## Sr3Ir2In2 (Pbcm, No. 57), iridium-193 Mössbauer spectra
r2SCAN meta-GGA results
iridium quadrupole splitting Δ: 3.61 mm/s
iridium electric field gradient (V_zz): 20.4 ×10²¹ V/m²
η of the EFG at Ir: 0.97

## V4AuSiC2 (P-6m2, No. 187), gold-197 Mössbauer spectra
r2SCAN meta-GGA results
gold quadrupole splitting Δ: -2.16 mm/s
gold electric field gradient (V_zz): -20.3 ×10²¹ V/m²
η of the EFG at Au: 0.00

## Sc4IrBi2 (I4/mcm, No. 140), iridium-193 Mössbauer spectra
r2SCAN meta-GGA results
iridium quadrupole splitting Δ: -3.23 mm/s
iridium electric field gradient (V_zz): -21.0 ×10²¹ V/m²
η of the EFG at Ir: 0.00

## K2AuNbSe4 (Fddd), 197Au Mössbauer spectrum
r²SCAN+rVV10 results
gold quadrupole splitting Δ: -1.41 mm/s
gold electric field gradient (V_zz): -13.3 ×10²¹ V/m²
η of the EFG at Au: 0.12

## La2AuScTe5 (Cmc21, No. 36), gold-197 Mössbauer spectra
r²SCAN+rVV10 results
gold quadrupole splitting Δ: 1.40 mm/s
gold electric field gradient (V_zz): 12.7 ×10²¹ V/m²
η of the EFG at Au: 0.49

## NaNiIrO4 (Imma, No. 74), iridium-193 Mössbauer spectra
r2SCAN meta-GGA results
iridium quadrupole splitting Δ: -1.45 mm/s
iridium electric field gradient (V_zz): -9.39 ×10²¹ V/m²
η of the EFG at Ir: 0.04

## VNi3Ir (Cm, No. 8), iridium-193 Mössbauer spectra
r2SCAN meta-GGA results
iridium quadrupole splitting Δ: -1.60 mm/s
iridium electric field gradient (V_zz): -10.4 ×10²¹ V/m²
η of the EFG at Ir: 0.11

## CuZnAuO4 (Imma, No. 74), gold-197 Mössbauer spectra
r2SCAN meta-GGA results
gold quadrupole splitting Δ: -1.04 mm/s
gold electric field gradient (V_zz): -9.79 ×10²¹ V/m²
η of the EFG at Au: 0.15

## Mg2IrSi2 (P4/mbm, No. 127), iridium-193 Mössbauer spectra
r2SCAN meta-GGA results
iridium quadrupole splitting Δ: 6.22 mm/s
iridium electric field gradient (V_zz): 40.4 ×10²¹ V/m²
η of the EFG at Ir: 0.00

## CuMnIrO6 (P-1, No. 2), iridium-193 Mössbauer spectra
r2SCAN meta-GGA results
iridium quadrupole splitting Δ: 1.59 mm/s
iridium electric field gradient (V_zz): 9.95 ×10²¹ V/m²
η of the EFG at Ir: 0.48

## Y2Pd3AuGe4 (P-4m2, No. 115), gold-197 Mössbauer spectra
r2SCAN meta-GGA results
gold quadrupole splitting Δ: -0.43 mm/s
gold electric field gradient (V_zz): -4.04 ×10²¹ V/m²
η of the EFG at Au: 0.00

## CrIrF6 (R-3, No. 148), iridium-193 Mössbauer spectra
r2SCAN meta-GGA results
iridium quadrupole splitting Δ: -0.23 mm/s
iridium electric field gradient (V_zz): -1.48 ×10²¹ V/m²
η of the EFG at Ir: 0.00